strontium orthoborate (Sr3(BO3)2) (R-3c), (10-11) surface, top layer O, then SrBO, from the bulk band edges by r2SCAN -> conduction band minimum below the vacuum level -1.1 eV
cubic indium monophosphide (F-43m), (V_{P}–N_{P}) defect complex by HSE06 (remark: shallow levels aren't counted) -> highest stable charge state 3 e, min. stable charge state -1 e
Sr3Rh (Cmcm) by r2SCAN+rVV10 -> average volume per atom 37 Å³ per atom
Rb2Ag(SCN)3(110) slab (P2_1/c), top layer Rb, then N and N by r2SCAN -> perpendicular relaxation of the outermost rubidium atoms away from the slab's central plane -0.30 Å
epsilon-diiron trioxide(010) slab, top layer O, then half a plane of O and Fe by r2SCAN+U -> perpendicular relaxation of the outermost oxygen atoms away from the slab's central plane -0.02 Å
baddeleyite-type hafnium(IV) oxide, (Lu_{Hf}–Lu_{Hf}) defect complex by HSE06 -> association energy (Lu_{Hf}′ + Lu_{Hf}′ ⇌ (Lu_{Hf}-Lu_{Hf})′′, energy released on pairing) -0.19 eV
Bi2MnS4 (C2/m), Bi_Mn–Mn_Bi double antisite, charge: 0 by r2SCAN -> formation energy of a close antisite pair 0.43 eV
Sr3P14 (P2_1/c), point defect S_{P}, on the 4e position, fractional coordinates 0.43, 0.55, 0.82 by HSE06 -> (+1/0) CTL above the VBM 1.67 eV, (+1/0) CTL below the CBM 0.87 eV, (0/-1) CTL above the VBM 1.72 eV, (0/-1) CTL below the CBM 0.82 eV